Sr10Mg5W2Mo3O30 in C2/m was studied in r²SCAN, where its formation energy equals -2.95 eV per atom.
Within r²SCAN, SnTa3Se6 in P63/mcm, hexagonal is found to have a formation energy of -0.85 eV per atom.
Within r²SCAN, Rh2CuAl8 in C2/m, monoclinic is found to have a formation energy of -0.48 eV per atom.
LaTi11O20 in P-1 was studied in r²SCAN+U, where its formation energy equals -3.28 eV per atom.
Ni2VSe3 in P21/m was studied in r²SCAN+rVV10, where its formation energy equals -0.56 eV per atom.
C7H5ClO3 in P21/c, monoclinic was studied in r²SCAN+rVV10, where its formation energy equals -0.45 eV per atom.
GeBr4 in P21/c was studied in r²SCAN+rVV10, where its formation energy equals -0.67 eV per atom.
Within r²SCAN, Sc5O in C2/c, monoclinic is found to have a formation energy of -0.98 eV per atom.
Within r²SCAN, AuZnSn2 in R3m is found to have a formation energy of 0.03 eV per atom.
CuCoIrS4 in Imma, orthorhombic was studied in r²SCAN, where its formation energy equals -0.50 eV per atom.
Na3Y2TiTe6 in C2/m, monoclinic was studied in r²SCAN+rVV10, where its formation energy equals -1.36 eV per atom.
Within r²SCAN, La2Rh in R-3m, rhombohedral is found to have a formation energy of -0.60 eV per atom.
Sr2Rh3As2 in C2/m was studied in r²SCAN, where its formation energy equals -0.73 eV per atom.
PdU2S4 in Fdd2 was studied in r²SCAN, where its formation energy equals -1.59 eV per atom.
Ba2SiAsP in Pmmn, orthorhombic was studied in r²SCAN+rVV10, where its formation energy equals -1.00 eV per atom.
Within r²SCAN, PdGa3Sn in P21/m is found to have a formation energy of -0.18 eV per atom.
Within r²SCAN, Hf2Ir2BiSb in Pm, monoclinic is found to have a formation energy of -0.87 eV per atom.
Within r²SCAN, KDyO2 in R-3m, rhombohedral is found to have a formation energy of -3.04 eV per atom.
Within r²SCAN, Mg4AuBi in Pmc21, orthorhombic is found to have a formation energy of -0.36 eV per atom.
Sr3Au2Si4 in C2/m was studied in r²SCAN, where its formation energy equals -0.68 eV per atom.
TlMgPuO6 in P42nm, tetragonal was studied in r²SCAN, where its formation energy equals -1.99 eV per atom.
Within r²SCAN, Fe2NiB in I-4, tetragonal is found to have a formation energy of -0.16 eV per atom.
Within r²SCAN+U+rVV10, RbZnMnCl5 in C2/c, monoclinic is found to have a formation energy of -1.70 eV per atom.
La2Ir4InAs3 in P-4m2, tetragonal was studied in r²SCAN, where its formation energy equals -0.78 eV per atom.